crystal	symmetry	case	method	computed band gap [eV]	observed
beta-Si3N4	P63/m	+2.25% biaxial strain in the (0001) plane	DFT (LDA)	4.08	unstrained Si3N4 (amorphous): band gap = 5.0 eV (298 K)